DFT results

cobalt palladium nickel germanide Co2PdNiGe4 [#6], +2% uniaxial strain along [010] | GGA-PBEsol | lattice parameter along the a axis: 5.276 Å | b: 3.471 Å | lattice constant c: 5.964 Å | density ρ: 8.721 g/cm^3 | avg. NN distance rNN: 2.349 Å | minimum first-shell distance around Ni: 2.360 Å
Al-In compound Al3In [#139], +2% biaxial strain in the (001) plane | GGA-PBEsol | lattice parameter along the a axis: 4.315 Å
AsGaIn2N2 [#156], +1% uniaxial strain along [0001] | GGA-PBE | lattice parameter along the a axis: 3.694 Å | lattice constant c: 18.72 Å | density ρ: 6.037 g/cm^3 | avg. NN distance rNN: 2.207 Å | minimum first-shell distance around Ga: 1.958 Å | first-shell Ga bond distance (max.): 2.199 Å
Ti-Co-Cu compound TiCo2Cu [#156] | GGA-PBEsol | lattice parameter along the a axis: 2.540 Å | lattice constant c: 8.485 Å | density ρ: 8.031 g/cm^3 | avg. NN distance rNN: 2.462 Å
Eu-Ni-In compound Eu2Ni7In16 [#65] | PBE+U | lattice parameter along the a axis: 11.97 Å | b: 19.92 Å | lattice constant c: 4.417 Å
CuO [P42/mmc], +1.2% biaxial strain in the (001) plane | GGA-PBEsol | lattice parameter along the a axis: 2.932 Å | lattice constant c: 5.056 Å | density ρ: 6.078 g/cm^3 | avg. NN distance rNN: 1.936 Å | minimum first-shell distance around Cu: 1.936 Å | first-shell Cu bond distance (max.): 1.936 Å; vs experiment: unstrained CuO (tenorite, C2/c): density = 6.5 g/cm³
rutile NbO2 | r²SCAN | lattice parameter along the a axis: 4.942 Å | lattice constant c: 2.891 Å | density ρ: 5.873 g/cm^3 | avg. NN distance rNN: 2.005 Å | minimum first-shell distance around Nb: 2.005 Å | first-shell Nb bond distance (max.): 2.076 Å; vs experiment: a = 4.84 Å (rutile), density = 5.9 g/cm³ (rutile type)
Ga2MnO6Si [#187], at 6 GPa | GGA-PBEsol | lattice parameter along the a axis: 3.125 Å | lattice constant c: 11.86 Å | density ρ: 5.275 g/cm^3 | avg. NN distance rNN: 1.834 Å | minimum first-shell distance around Si: 1.704 Å | first-shell Si bond distance (max.): 1.804 Å